1. a-InGaZnO$_4$ (cooling rate 270 K/ps), Ga atom (bonded to 5 O; to 4 O without the defect; 2.95 Å from the defect) at interstitial H (charge -1; as a hydroxyl; nearest metals Zn at 2.6 Å, In at 2.7 Å, In at 2.7 Å, In at 2.7 Å and In at 2.9 Å): r2SCAN meta-GGA (remark: such values missed their lab check; a learned potential made the glass; it may ionize in a larger cell; metals trap two of the electrons, and in HSE06 such forms are almost never as stable as charge +1; the sign means little, as η is near 1) NQCC C_Q for Ga-71 -15.9 MHz, quadrupolar asymmetry 0.95